Computed values

formula & symmetry & system & theory & remark & result & lab value \\
\hline
LaSc$_2$LuO$_6$ & R32, No. 155 & - & SevenNet-0 (machine-learned potential) & - & volume 13.1 Å³/atom & - \\
Ga$_2$SeS & P-3m1, No. 164 & - & PBE+D3(BJ) & - & lattice constant a 3.680 Å; lattice constant c 15.66 Å; density 4.529 g/cm³; mean distance to the nearest neighbour 2.408 Å & - \\
Ge2Si3 & C2/m & +1% biaxial strain in the (001) plane & Tersoff (force field) & - & energy relative to the unstrained cell 2.206 meV/atom; mean in-plane stress, positive in tension 1.656 GPa & - \\
MnFe$_3$Ni$_4$ & I4/mmm, No. 139 & +1.5% uniaxial strain along [001], other dimensions held & DFT-PBE & - & mean distance to the nearest neighbour 2.542 Å; shortest distance from Mn to its first shell of neighbours 2.542 Å; longest distance from Mn to its first shell of neighbours 2.547 Å & - \\
Ga$_4$P$_2$AsSb & Cm, No. 8 & +2.25% shear strain between [100] and [010] & DFT-PBE & - & energy relative to the unstrained cell 1.217 meV/atom; shear stress 0.735 GPa & - \\
HfSiO$_4$ & P2$_1$/c, No. 14 & - & HSE06@PBE & - & calculated smallest direct gap 5.034 eV & - \\
TiNbMo$_2$N$_4$ & Cm, No. 8 & at 4.5 GPa & DFT-PBE & - & volume 10.2 Å³/atom & - \\
L12 Ni3Fe & Pm-3m & - & DFT-PBE & - & density of states within about 0.2 eV of the Fermi level 0.736 states/eV per atom; mean Fermi velocity 3.001 10⁵ m/s; spin polarisation near the Fermi level -57.94 %; largest spin moment on one atom 2.864 μB & ordered moment 2.97 μB (Cu3Au type, for Fe, ordered, neutron diffraction) \\
CdHgZnSe$_3$ & Imm2, No. 44 & -0.75% uniaxial strain along [100] & Stillinger-Weber (force field) & - & volume 26.0 Å³/atom & - \\
KZnP & P6$_3$/mmc, No. 194 & +1% biaxial strain in the (0001) plane & revPBE & without LO-TO splitting & highest zone-center phonon frequency 279 cm-1 & - \\
Ni$_4$SiGe$_3$ & Pm, No. 6 & - & revPBE & - & density of states within about 0.2 eV of the Fermi level 0.290 states/eV per atom & - \\
hexagonal LiO & - & -0.8% uniaxial strain along [11-20] & PET-OMat-S (machine-learned potential) & - & energy relative to the unstrained cell 0.265 meV/atom; uniaxial stress, positive in tension -1.235 GPa & - \\